First-principles data

[LAK on r2SCAN geometries] low-density a-InGaZnO₄ (ρ = 4.75 g/cm³), O atom (bonded to 1 In and 2 Ga; 3.37 Å from the defect) at an O vacancy (charge 0; the missing O was bonded to 3 In and 1 Ga; nearest metals In at 1.6 Å, In at 2.2 Å, In at 2.5 Å, Ga at 2.6 Å and Zn at 3.4 Å) (remark: such values missed their lab check; a learned potential made the glass): quadrupole coupling C_Q of ¹⁷O = 3.70 MHz